Simulation summary

When Ni4CoGd [#65] is calculated with PBEsol, the V/N is 13.2 Å³/atom. When cubic boron monoarsenide [#216] is calculated with PBE+rVV10L (remark: doubtful: it includes the strain energy of another functional's geometry), the formation enthalpy is -0.02 eV atom⁻¹. We ran PBEsol on MoZrN2 [#187] and found that its V/N is 10.9 Å³/atom. When Sb on the Ge site (SbGe) in GeSiN2O [#1] (1 in 7) is calculated with HSE06@PBE, the calculated highest occupied to lowest unoccupied eigenvalue gap is 1.481 eV, the net μ_spin per cell is 1 μB and the largest on-site spin moment is 0.182 μB. We ran PBE+D3(BJ) on Hf on the W site (HfW) in ordered W0.5Mo0.5O2 [#187] (1 in 4) (remark: doubtful) and found that its net μ_spin per cell is 0.113 μB and its largest on-site spin moment is 0.016 μB. When the (001) surface of HfTa2Si6 [C222] (6.6 Å film) is calculated with PET-OMat-S (machine-learned potential), the surface formation energy is 1.92 J/m². We ran PBE on Zn on the Al site (ZnAl) in Al2CuIr [#123] (25% Zn) and found that its density of states within about 0.4 eV of the Fermi energy is 0.293 states/eV per atom. We ran PBE on the TiZr2N3(001) surface [#139] (6.8 Å film) and found that its workfunction is 2.13 eV.